Computed values

Compound; Case; Theory; Remark; Result
(2×2)-O/Ru(0001) (0.25 ML, hcp hollow); "surface Ru atom (bonded to H, O and 9 Ru; 1.1 Å below the adsorbate-free surface's top heavy atom; one of 2 alike) beside reacted HBr (split into Br (on Ru) and H (on Ru)), 0.99 nm⁻² coverage"; PBEsol ΔSCF on r²SCAN+rVV10 geometries; other products may be lower; "E_B(Ru 3d5/2) (E_F = 0, calibrated to one experimental line) 280.06 eV; Ru 3d5/2 relative binding energy (substrate line set to zero) 0.06 eV"
pristine RuAl (110) facet; "surface Ru atom (bonded to H, 6 Al and 4 Ru; level with the adsorbate-free surface's top heavy atom; one of 2 alike) beside reacted H2S (split into S (on Al and Ru) and 2 × H (on Ru)), 1.00 nm⁻² coverage"; r²SCAN ΔSCF on r²SCAN+rVV10 geometries; "its lab check passed, but had no case like this; its calibration, in a metal, may not carry over; other products may be lower"; E_B(Ru 3d5/2) (E_F = 0, calibrated to one experimental line) 278.65 eV